DFT results

| crystal | symmetry | theory | result |
|---|---|---|---|
| Br1 O4 Sb2 Tl1 | No. 123 | DFT-HSE06 | theoretical smallest direct gap 2.588 eV; median energy of the optical transitions 6.704 eV |
| CsVBr6 | C2/m | PET-OMat-S (machine-learned potential) | volume 38.7 Å³/atom |